Compound  Symmetry  Functional  Formation energy [eV/atom]
Mg2Ge2SbAs3  C2  GGA-PBEsol  -0.17
Y2Ag2Te3S  Cm  r²SCAN  -1.21